Calculations on an O atom (neighbours In at 2.12 Å (which has 5 O), In at 2.13 Å (5 O), In at 2.21 Å (5 O), In at 2.44 Å (6 O); 1.59 Å from the defect) at an O vacancy (charge +2; the missing O was bonded to 3 In; nearest metals In at 2.3 Å, In at 2.4 Å, In at 2.5 Å, In at 2.8 Å and Ga at 3.7 Å) in amorphous In-Ga oxide (In:Ga = 3:1) with HSE06 ΔSCF on r2SCAN geometries (remark: not checked against measurements; a learned potential made the glass; without the cell's charged background, about 0.2 eV higher per unit of positive charge) yield a XPS chemical shift ΔEb of the O 1s level relative to its mean in the defect-free film of 0.46 eV.
With PBEsol ΔSCF on r2SCAN+rVV10 geometries, we obtain for an O atom (in C2F3O2; bonded to C, and to 3 Mo of the surface) of reacted CF3COOH (split into C2F3O2 (on Mo) and H (on Mo)) on Mo(110), with half a layer of O in threefold hollows (2×1) (coverage 0.89 per nm²) (remark: not checked against measurements; other products may be lower) an O 1s core-electron binding energy shift (ΔCEBE) relative to O bound to C in an isolated CF3COOH molecule once the adsorbate-free substrate's work function is added of -1.87 eV.